TM predicts that Va_Se^{×} (site 1 of 3) in orthorhombic Sn4CaSe5 in Immm (30-atom simulation cell, with respect to the elemental phases) (remark: doubtful: it includes the strain energy of another functional's geometry) has a formation enthalpy of 2.92 eV.

r²SCAN+D3(BJ) gives Va_Te^{×} in rhombohedral zinc telluride (ZnTe) in R-3m (28-atom cell, Te-rich growth conditions) a formation enthalpy of 2.47 eV.

SevenNet-l3i5 (machine-learned potential) gives Va_Al^{×} in monoclinic AlGaSSe2 in Cc (30-atom simulation cell, with respect to the elemental phases) a formation enthalpy of 3.92 eV.

PBEsol+D3 predicts that In_Ga^{×} (site 2 of 3) in trigonal Ga3In3Se5Te in P3m1 (48-atom simulation cell, with respect to the elemental phases) (remark: doubtful: it includes the strain energy of another functional's geometry) has a formation enthalpy of 0.05 eV.

r²SCAN+SOC gives H_i^{×} in monoclinic Al5InN5P in Cm (36-atom simulation cell, with respect to the elemental phases) a formation enthalpy of 2.20 eV.

r2SCAN gives a neutral Ga vacancy (10-fold site) in Mg7Ga4 in P-6m2 (33-atom cell, Mg-rich) a formation enthalpy of 0.59 eV.

PBEsol predicts that Va_Pd^{×} in orthorhombic CuPd2Ca2 in Immm (30-atom simulation cell, with respect to the elemental phases) has a formation enthalpy of 1.81 eV.

PBEsol gives Va_Ga^{×} (site 7 of 7) in rhombohedral Ga7PAs6 in R3m (42-atom simulation cell, with respect to the elemental phases) (remark: doubtful) a formation enthalpy of 3.05 eV.

r2SCAN predicts that Va_Se^{×} (site 6 of 6) in monoclinic Rb2Si2Se5 in C2/c (36-atom simulation cell, with respect to the elemental phases) has a formation enthalpy of 1.62 eV.

SevenNet-l3i5 (machine-learned potential) gives Va_N^{×} (next to 4 In) in orthorhombic ordered In0.8Ga0.2N in Imm2 (30-atom simulation cell, with respect to the elemental phases) a formation enthalpy of 1.78 eV.

MACE-MPA-0 (machine-learned potential) gives Va_Pd^{×} in monoclinic AlPd6Ba2B in C2/m (30-atom simulation cell, with respect to the elemental phases) a formation enthalpy of 1.22 eV.

AM05 gives a neutral S vacancy in Pd5S2 in P-1 (28-atom cell, S-rich) (remark: doubtful: it includes the strain energy of another functional's geometry) a formation enthalpy of 2.14 eV.

BEEF-vdW gives N_i^{×} in tetragonal InIr2Ti in I4/mmm (32-atom simulation cell, with respect to the elemental phases) (remark: doubtful: it includes the strain energy of another functional's geometry) a formation enthalpy of 2.24 eV.

r2SCAN gives H_i^{×} in tetragonal InMoNb14 in P4/mmm (32-atom simulation cell, with respect to the elemental phases) a formation enthalpy of -0.46 eV.

PET-OMat-S (machine-learned potential) gives Va_Te^{×} (site 3 of 6) in monoclinic Mo3WS2Te6 in Cm (24-atom simulation cell, with respect to the elemental phases) (remark: doubtful: it includes the strain energy of another functional's geometry) a formation enthalpy of 2.61 eV.

r²SCAN+D3(BJ)-ATM gives Va_C^{×} in orthorhombic Ti3CS in Cmcm (30-atom simulation cell, with respect to the elemental phases) a formation enthalpy of 2.53 eV.